Computed values

When TaPt12Sn3 [P4/mmm] is calculated with r2SCAN meta-GGA, the formation energy is -0.48 eV atom⁻¹.

When orthorhombic Y₂RhSb [Amm2] is calculated with r2SCAN meta-GGA, the formation energy is -1.03 eV atom⁻¹.

When hexagonal MgRhGa [P-6m2] is calculated with r2SCAN meta-GGA, the formation energy is -0.55 eV atom⁻¹.

We ran r2SCAN+rVV10 on cubic Cs₂GeCl₆ [Fm-3m] and found that its formation energy is -1.74 eV atom⁻¹. As measured, it has a formation enthalpy of -1451 kJ/mol (single crystal, 298 K).

When orthorhombic Ti₃Zn [Pmmn] is calculated with r2SCAN meta-GGA, the formation energy is -0.10 eV atom⁻¹.

We ran r2SCAN+rVV10 on monoclinic Bi(NO₃)(SeO₃) [C2/c] and found that its formation energy is -0.86 eV atom⁻¹.

We ran r2SCAN+rVV10 on triclinic CrH₁₆C₈O₂Br₂ [P-1] and found that its formation energy is -0.35 eV atom⁻¹.

When Na2CdUSe4 [P2/m] is calculated with r2SCAN+rVV10, the formation energy is -1.30 eV atom⁻¹.